orthorhombic Hf0.5Zr0.5O2 between W(001) electrodes with 6.0 more O per nm², O atom (bonded to 2 W at 2.02 to 2.12 Å, 1 Zr at 2.17 Å and 1 La at 2.49 Å; bonded to the added La; 1.4 Å outside the electrode's outer plane that the polarization points towards) at La on Zr's site (2.7 Å into the orthorhombic Hf0.5Zr0.5O2 from the electrode's outer plane that the polarization points towards) in a stack | r2SCAN ΔSCF (remark: atoms' shifts narrowly missed their lab check; one small model of the interface; the stack has a lower, rebuilt form; includes a wider rearrangement of the stack) | ΔBE (O 1s, same atom, with defect minus without): -0.45 eV
amorphous HfO2 on amorphous SiO2, O atom (bonded to 1 H at 0.97 Å and 3 Hf at 2.21 to 2.83 Å; bonded to the added H; 1.8 Å into the amorphous HfO2 from the interface) at an O vacancy with added H (charge +3; 0.9 Å into the amorphous HfO2 from the interface) in a stack | HSE06 ΔSCF (remark: atoms' shifts narrowly missed their lab check; one small model of the interface; includes a wider rearrangement of the stack; atoms move off their sites; the passivant doesn't stay bonded at the defect) | ΔE_B(O 1s) referenced to the average line position inside the a-HfO2 layer without the defect: 2.44 eV
amorphous oxide of In and Zn in the atomic ratio 5:1, O atom (neighbours In at 2.10 Å (which has 5 O), In at 2.14 Å (5 O), In at 2.19 Å (5 O); 3.18 Å from the defect) at an O vacancy (charge +2; the missing O was bonded to 3 In; nearest metals In at 2.3 Å, In at 2.5 Å, In at 3.2 Å, In at 3.6 Å and In at 3.7 Å) | LAK ΔSCF on r2SCAN geometries (remark: not checked against measurements; a learned potential made the glass; includes a lasting rearrangement of the glass; without the cell's charged background, about 0.2 eV higher per unit of positive charge) | E_B(O 1s) − ⟨E_B(O 1s, defect-free film)⟩: 0.01 eV
amorphous Si2N2O surface bearing 1.7 NH2, 3.4 OH and 3.4 NH nm⁻², O atom (in C2HF3O2; bonded to C, and to Si of the surface) of reacted CF3COOH (inserted into a surface Si-N bond), coverage 0.85 per nm² | HSE06 ΔSCF on r2SCAN+rVV10 geometries (remark: not checked against measurements; one small patch, and a learned potential made the glass; the surface is metastable, as it has a lower form; other products may be lower) | O 1s core-electron binding energy shift (ΔCEBE) relative to O bound to C in an isolated CF3COOH molecule: -1.95 eV
amorphous oxide of Ga and Zn in the atomic ratio 5:1, O atom (neighbours Ga at 1.89 Å (which has 4 O), Ga at 1.90 Å (4 O), Ga at 2.02 Å (5 O), Ga at 2.05 Å (5 O); 3.69 Å from the defect) at an O vacancy (charge +2; the missing O was bonded to 3 Ga; nearest metals Ga at 1.8 Å, Ga at 1.9 Å, Ga at 2.6 Å, Ga at 3.2 Å and Ga at 3.3 Å) | r2SCAN ΔSCF (remark: not checked against measurements; a learned potential made the glass; includes a lasting rearrangement of the glass; without the cell's charged background, about 0.2 eV higher per unit of positive charge) | E_B(O 1s) − ⟨E_B(O 1s, defect-free film)⟩: 0.96 eV
amorphous oxide of In and Ga in the atomic ratio 2:1, O atom (of a hydroxyl; neighbours In at 2.19 Å (which has 6 O), In at 2.20 Å (6 O), In at 2.34 Å (4 O); H at 0.974 Å; 0.97 Å from the defect) at interstitial H (charge -1; as a hydroxyl; nearest metals In at 2.5 Å, Ga at 2.6 Å, In at 2.6 Å, In at 2.7 Å and In at 3.3 Å) | HSE06 ΔSCF on r2SCAN geometries (remark: a learned potential made the glass; metals trap two of the electrons, and in HSE06 such forms are almost never as stable as charge +1; without the cell's charged background, about 0.2 eV higher per unit of positive charge) | E_B(O 1s) − ⟨E_B(O 1s, defect-free film)⟩: 0.96 eV
amorphous Ga2O3, O atom (neighbours Ga at 1.87 Å (which has 4 O), Ga at 1.87 Å (4 O), Ga at 2.10 Å (4 O); 2.22 Å from the defect) at an O vacancy holding one H (charge -1; as H on metal; the missing O was bonded to 3 Ga; nearest metals Ga at 2.0 Å, Ga at 2.0 Å, Ga at 2.6 Å, Ga at 2.7 Å and Ga at 3.0 Å) | r2SCAN ΔSCF (remark: not checked against measurements; a learned potential made the glass; metals trap two of the electrons; without the cell's charged background, about 0.2 eV higher per unit of positive charge) | E_B(O 1s) − ⟨E_B(O 1s, defect-free film)⟩: -0.71 eV
amorphous HfO2 on an amorphous In2O3 substrate, O atom (bonded to 4 In at 2.09 to 2.30 Å; 3.8 Å from the defect's centre; 4.8 Å into the amorphous In2O3 from the interface) at an O vacancy (charge +2; 2.6 Å into the amorphous In2O3 from the interface) in a stack | PBEsol ΔSCF on HSE06 geometries (remark: atoms' shifts narrowly missed their lab check; one small model of the interface; includes a wider rearrangement of the stack) | ΔE_B(O 1s) referenced to the average line position inside the a-In2O3 layer without the defect: 0.83 eV | initial-state contribution to the O 1s core-level shift relative to the mean line position inside defect-free amorphous In2O3: 0.88 eV | final-state shift ΔE_FS(O 1s) vs. the mean line inside a-In2O3 without the defect: -0.05 eV
monoclinic ZrO2, niobium atom occupying a zirconium lattice site paired with a gallium atom occupying a zirconium lattice site, charge 0, atom: O with 1 Ga at 2.02 Å, 1 Nb at 2.05 Å and 1 Zr at 2.13 Å, 2.0 Å from the defect | PBEsol ΔSCF on r2SCAN geometries (remark: such values missed their lab check) | O 1s core-level shift relative to the same site in the perfect crystal: 0.05 eV | O 1s BE shift referenced to the mean over O sites in the pristine host: -0.17 eV
monoclinic HfO2(010) between molybdenum(110) electrodes, O atom (bonded to 4 Hf at 2.10 to 2.33 Å; 2.4 Å from the defect's centre; 4.1 Å into the monoclinic HfO2(010) from the electrode's outer plane) at H on O's site (1.8 Å into the monoclinic HfO2(010) from the electrode's outer plane) in a stack | LAK ΔSCF on r2SCAN geometries (remark: atoms' shifts narrowly missed their lab check; one small model of the interface; atoms move off their sites) | ΔBE (O 1s, same atom, with defect minus without): -0.13 eV
amorphous oxide of In and Zn in the atomic ratio 1:3, O atom (neighbours Zn at 1.90 Å (which has 3 O), Zn at 1.95 Å (4 O), Zn at 2.02 Å (4 O), Zn at 2.16 Å (5 O); 2.62 Å from the defect) at an O vacancy holding one H (charge -1; as H on metal; the missing O was bonded to 2 In and 1 Zn; nearest metals Zn at 1.9 Å, In at 2.1 Å, In at 2.2 Å, Zn at 2.6 Å and Zn at 2.9 Å) | LAK ΔSCF on r2SCAN geometries (remark: not checked against measurements; a learned potential made the glass; it may ionize in a larger cell; metals trap two of the electrons, and in HSE06 such forms are almost never as stable as charge +1; without the cell's charged background, about 0.2 eV higher per unit of positive charge) | E_B(O 1s) − ⟨E_B(O 1s, defect-free film)⟩: 0.10 eV
alpha-Al2O3 (space group #167), yttrium atom occupying an aluminum lattice site paired with a carbon atom occupying an aluminum lattice site, charge -1, atom: O with 1 C at 1.47 Å, 2 Al at 1.91 to 2.10 Å and 1 Y at 2.24 Å, 1.5 Å from the defect | r2SCAN ΔSCF (remark: such values missed their lab check) | O 1s BE shift vs. pristine crystal: 0.55 eV | initial-state component of the oxygen 1s XPS chemical shift, referenced to the defect-free host: 0.87 eV | final-state term of the O 1s CLS (referenced to the defect-free bulk): -0.32 eV
amorphous indium gallium zinc oxide with an atomic ratio of In:Ga:Zn = 1:3:2, O atom (neighbours Ga at 1.85 Å (which has 4 O), Zn at 1.93 Å (4 O), In at 2.12 Å (4 O); 2.63 Å from the defect) at an O vacancy (charge +2; the missing O was bonded to 2 Ga; nearest metals Ga at 1.6 Å, Ga at 2.7 Å, Zn at 2.8 Å, Ga at 3.1 Å and In at 3.5 Å) | HSE06 ΔSCF on r2SCAN geometries (remark: not checked against measurements; a learned potential made the glass; includes a lasting rearrangement of the glass; without the cell's charged background, about 0.2 eV higher per unit of positive charge) | E_B(O 1s) − ⟨E_B(O 1s, defect-free film)⟩: 0.04 eV
amorphous La2O3 on an amorphous HfO2 substrate, O atom (bonded to 3 La at 2.25 to 2.35 Å; 3.8 Å from the defect's centre; 6.1 Å into the amorphous La2O3 from the interface) at an O vacancy (charge 0; 3.5 Å into the amorphous La2O3 from the interface) in a stack | r2SCAN ΔSCF on HSE06 geometries (remark: atoms' shifts narrowly missed their lab check; one small model of the interface; includes a wider rearrangement of the stack; atoms move off their sites; the atoms were relaxed in a higher electronic state) | ΔBE (O 1s, same atom, with defect minus without): 0.05 eV
Si4O5N2 film on the Si(001) substrate, O atom (bonded to 2 Si at 1.62 to 1.63 Å with an angle of 151°; 2.3 Å from the defect's centre; 0.3 Å into the amorphous Si4O5N2 from the interface) at interstitial H (charge +1; 1.3 Å into the Si from the interface) in a stack | HSE06 ΔSCF (remark: atoms' shifts narrowly missed their lab check; one small model of the interface) | ΔE_B(O 1s) referenced to the average line position inside the a-Si4O5N2 layer without the defect: -0.07 eV
amorphous indium gallium zinc oxide with an atomic ratio of In:Ga:Zn = 3:2:1, O atom (of those within 4 Å) whose 1s level changes most at an O vacancy (charge 0) | LAK ΔSCF on r2SCAN geometries (remark: not checked against measurements; a learned potential made the glass; some sites may ionize in a larger cell; some sites aren't minima in HSE06; some sites include a lasting rearrangement of the glass) | O 1s XPS binding-energy shift from the element's mean in the defect-free film (32-site average): -0.09 eV | O 1s chemical shift with respect to the average O 1s binding energy in the defect-free film, lowest of 32 sites: -1.25 eV | O 1s core-level shift (CLS) from the mean O 1s BE of the defect-free film, maximum across 32 sites: 0.83 eV | O 1s ΔBE spread (1σ over 32 sites): 0.43 eV | O 1s core-level shift (CLS) from the mean O 1s binding energy of the defect-free film, averaged over the 7 sites with 2 In and 1 Ga nearest neighbours: -0.05 eV | mean shift in O 1s core-electron binding energy (ΔCEBE) across the 3 sites whose first coordination shell is 3 In, measured from the O average in the defect-free film: -0.33 eV
amorphous indium gallium zinc oxide with an atomic ratio of In:Ga:Zn = 3:1:2, O atom (neighbours In at 2.05 Å (which has 5 O), In at 2.09 Å (6 O), In at 2.13 Å (6 O); 2.41 Å from the defect) at interstitial H (charge -1; as H on metal; nearest metals Zn at 1.7 Å, In at 1.9 Å, In at 2.2 Å, In at 2.8 Å and In at 3.2 Å) | r2SCAN ΔSCF (remark: not checked against measurements; a learned potential made the glass; usually not the lowest form at this charge; without the cell's charged background, about 0.2 eV higher per unit of positive charge) | E_B(O 1s) − ⟨E_B(O 1s, defect-free film)⟩: -0.54 eV
amorphous oxide of In and Ga in the atomic ratio 1:2, O atom (of a hydroxyl; neighbours Ga at 1.98 Å (which has 5 O), In at 2.16 Å (6 O), In at 2.51 Å (7 O); H at 1.002 Å; 1.0 Å from the defect) at interstitial H (charge +1; as a hydroxyl; nearest metals Ga at 2.3 Å, Ga at 2.4 Å, In at 2.5 Å, Ga at 3.0 Å and In at 3.0 Å) | LAK ΔSCF on r2SCAN geometries (remark: a learned potential made the glass; without the cell's charged background, about 0.2 eV higher per unit of positive charge) | E_B(O 1s) − ⟨E_B(O 1s, defect-free film)⟩: 1.00 eV
dried amorphous SiO2, with strained, exposed Si and 1.4 free OH per nm², O atom (bonded to C and Si; one of 3 alike) of intact adsorbed Si(OEt)4, coverage 0.69 per nm² | r2SCAN ΔSCF on r2SCAN+rVV10 geometries (remark: not checked against measurements; one small patch, and a learned potential made the glass; the surface is metastable, as it has a lower form; at best metastable, as a reacted form is lower) | O 1s CLS (ref. O bonded to C and Si in Si(OEt)4 gas): 1.15 eV | initial-state part of the O 1s shift (relative to O bonded to C and Si in gaseous Si(OEt)4): 1.71 eV | final-state (screening) part of the O 1s shift (relative to O bonded to C and Si in gaseous Si(OEt)4): -0.56 eV
clean C54-TiSi2(001), O atom (in C3CoO3; bonded to C, and to Ti of the surface; O-C 1.18 Å, O-surface Ti 2.43 Å) of reacted Co(CO)3(NO) (split into C3CoO3 (on Si and Ti), N (on Si and Ti) and O (on Si and Ti)), coverage 0.64 per nm² | PBEsol ΔSCF on r2SCAN+rVV10 geometries (remark: not checked against measurements; the thin slab distorts; the surface is metastable, as it has a lower form; other products may be lower) | O 1s BE shift (after adding the work function of the surface without adsorbates, reference: O attached to C in Co(CO)3(NO) vapor): -3.45 eV
SiO2 film on (1-100)-oriented 4H-SiC, O atom (bonded to 2 Si at 1.63 to 1.65 Å with an angle of 124°; 3.1 Å from the defect's centre; 0.3 Å into the amorphous SiO2 from the interface) at interstitial H (charge -1; 1.2 Å into the amorphous SiO2 from the interface) in a stack | r2SCAN ΔSCF on HSE06 geometries (remark: atoms' shifts narrowly missed their lab check; one small model of the interface; its carriers may lie in a trap of the stack's own; atoms move off their sites; the H stays a proton, with its electrons on the stack's own atoms) | ΔBE (O 1s, same atom, with defect minus without): -0.35 eV
bare Si0.5Ge0.5(100) in the p(2×2) buckled-dimer reconstruction, O atom (bonded to H and C) of intact adsorbed acetylacetone (enol), coverage 0.82 per nm² | HSE06 ΔSCF on r2SCAN+rVV10 geometries (remark: not checked against measurements; one random arrangement of the alloy) | core-electron binding-energy shift of O 1s relative to O bonded to H and C in Hacac vapour: -1.73 eV
amorphous In-Ga-Zn oxide (In:Ga:Zn = 2:1:2), O atom (of those within 4 Å) whose 1s level changes most at an O vacancy (charge 0) | LAK ΔSCF on r2SCAN geometries (remark: not checked against measurements; a learned potential made the glass; some sites may ionize in a larger cell; some sites include a lasting rearrangement of the glass) | O 1s XPS binding-energy shift from the element's mean in the defect-free film (27-site average): -0.01 eV | O 1s chemical shift with respect to the average O 1s binding energy in the defect-free film, lowest of 27 sites: -0.52 eV | O 1s core-level shift (CLS) from the mean O 1s BE of the defect-free film, maximum across 27 sites: 0.48 eV | O 1s ΔBE spread (1σ over 27 sites): 0.26 eV | average O 1s chemical shift for oxygen bonded to 2 In, 1 Ga and 1 Zn (5 sites, relative to the mean oxygen binding energy in the defect-free film): 0.05 eV
amorphous oxide of In and Zn in the atomic ratio 1:1, O atom (of those within 4 Å) whose 1s level changes most at an O vacancy holding one H (charge -1; with two electrons trapped on metals) | HSE06 ΔSCF on r2SCAN geometries (remark: not checked against measurements; a learned potential made the glass; without the cell's charged background, about 0.2 eV higher per unit of positive charge; most sites may ionize in a larger cell; some sites aren't minima in HSE06; most sites are probably less stable than at charge +1) | O 1s XPS binding-energy shift from the element's mean in the defect-free film (18-site average): -0.37 eV | O 1s chemical shift with respect to the average O 1s binding energy in the defect-free film, lowest of 18 sites: -1.53 eV | O 1s core-level shift (CLS) from the mean O 1s BE of the defect-free film, maximum across 18 sites: 0.32 eV | O 1s core-level shift (CLS) from the mean O 1s binding energy of the defect-free film, averaged over the 8 sites with 2 In and 2 Zn nearest neighbours: -0.36 eV | O 1s core-level shift (CLS) from the mean O 1s binding energy of the defect-free film, averaged over the 3 sites with 3 In and 1 Zn nearest neighbours: -0.10 eV | O 1s core-level shift (CLS) from the mean O 1s binding energy of the defect-free film, averaged over the 4 sites with 1 In and 3 Zn nearest neighbours: -0.56 eV
amorphous HfO2 on monolayer WSe2, O atom (bonded to 3 Hf at 1.98 to 2.18 Å; 5.1 Å from the defect's centre; 3.3 Å into the amorphous HfO2 from the interface) at a Se vacancy with added 2 F (charge -1; spin moment 1 μB; 1.3 Å into the monolayer WSe2 from the interface) in a stack | HSE06 ΔSCF on HSE06+D3(BJ) geometries (remark: atoms' shifts narrowly missed their lab check; one small model of the interface; the mean of any spin-split line) | ΔBE (O 1s, same atom, with defect minus without): -0.68 eV
orthorhombic Hf0.5Zr0.5O2 between TiN(111) electrodes with 5.6 more O per nm², O atom (bonded to 1 Al at 1.78 Å, 1 Hf at 2.10 Å and 1 Zr at 2.22 Å; bonded to the added Al; 3.7 Å into the orthorhombic Hf0.5Zr0.5O2 from the electrode's outer plane that the polarization points away from) at Al on Zr's site (3.1 Å into the orthorhombic Hf0.5Zr0.5O2 from the electrode's outer plane that the polarization points away from) in a stack | LAK ΔSCF on r2SCAN geometries (remark: atoms' shifts narrowly missed their lab check; one small model of the interface; the oxide has a head-to-head domain wall; the shift's zero is unsure by a few tenths of an eV) | O 1s core-level binding-energy shift relative to the mean line 3 to 5.5 Å from the metal in the defect-free orthorhombic Hf0.5Zr0.5O2: -0.29 eV
monoclinic ZrO2(010) between TiN(001) electrodes with 5.5 more O per nm², O atom (bonded to 1 C at 1.30 Å, 1 Ti at 2.08 Å and 1 Zr at 2.18 Å; bonded to the added C; 1.7 Å into the monoclinic ZrO2(010) from the electrode's outer plane) at interstitial C (1.3 Å outside the electrode's outer plane) in a stack | r2SCAN ΔSCF (remark: atoms' shifts narrowly missed their lab check; one small model of the interface; the shift's zero is unsure by a few tenths of an eV) | O 1s binding energy shift referenced to the average in defect-free monoclinic ZrO2(010) at 3–5.5 Å from the metal: 2.07 eV
amorphous In2O3, O atom (neighbours In at 2.12 Å (which has 5 O), In at 2.14 Å (6 O), In at 2.22 Å (5 O), In at 2.28 Å (6 O)), defect-free, quenched sample 7 | HSE06 ΔSCF on r2SCAN geometries (remark: not checked against measurements; a learned potential made the glass) | E_B(O 1s) − ⟨E_B(O 1s, defect-free film)⟩: 0.52 eV
amorphous Al2O3 on an amorphous InGaZnO4 substrate, O atom (bonded to 4 Al at 1.75 to 2.23 Å; 2.5 Å from the defect's centre; 3.3 Å into the amorphous Al2O3 from the interface) at interstitial O (charge -2; 1.8 Å into the amorphous Al2O3 from the interface) in a stack | HSE06 ΔSCF (remark: atoms' shifts narrowly missed their lab check; one small model of the interface; includes a wider rearrangement of the stack; atoms move off their sites) | ΔBE (O 1s, same atom, with defect minus without): -0.39 eV
crystalline Si(001) with a nitrided SiO2 overlayer, O atom (bonded to 1 P at 1.63 Å and 1 Si at 1.63 Å with an angle of 126°; bonded to the added P; 4.4 Å into the amorphous SiO2 from the other interface) at a Si dangling bond (backed by three O) with P in place of the Si (charge 0; 5.9 Å into the amorphous SiO2 from the interface) in a stack | PBEsol ΔSCF on HSE06 geometries (remark: atoms' shifts narrowly missed their lab check; one small model of the interface) | ΔBE (O 1s, same atom, with defect minus without): 0.08 eV | O 1s core-level shift in the initial-state approximation, with respect to the same atom in the absence of the defect: 0.38 eV | final-state contribution to the O 1s core-level shift relative to the same atom without the defect: -0.30 eV
aminated m-HfO2(001) (3.8 μ-NH2 nm⁻², 3.8 μ-OH nm⁻²), O atom (bonded to H and C; donating an H bond to O) of intact adsorbed HCOOH, coverage 0.95 per nm² | r2SCAN ΔSCF on r2SCAN+rVV10 geometries (remark: not checked against measurements; the surface is metastable, as it has a lower form; at best metastable, as a reacted form is lower) | XPS chemical shift of O 1s vs. O bonded to H and C in the free HCOOH molecule: -1.97 eV | O 1s CLS, initial-state component, relative to O bonded to H and C in HCOOH(g): -0.08 eV | final-state effect on the O 1s CLS relative to gaseous HCOOH (O bonded to H and C): -1.89 eV
amorphous In-Ga-Zn oxide (In:Ga:Zn = 3:1:1), O atom (neighbours In at 2.09 Å (which has 4 O), In at 2.10 Å (5 O), Ga at 2.10 Å (5 O), In at 2.15 Å (6 O); 2.67 Å from the defect) at an O vacancy with one H 2.2 Å away (charge -1; as H on metal; the missing O was bonded to 4 In; the metals nearest to the vacant site are In at 1.8 Å, In at 2.0 Å, In at 2.4 Å, In at 2.6 Å and In at 3.7 Å) | r2SCAN ΔSCF (remark: not checked against measurements; a learned potential made the glass; it may ionize in a larger cell; metals trap two of the electrons, and in HSE06 such forms are almost never as stable as charge +1; without the cell's charged background, about 0.2 eV higher per unit of positive charge) | E_B(O 1s) − ⟨E_B(O 1s, defect-free film)⟩: -0.22 eV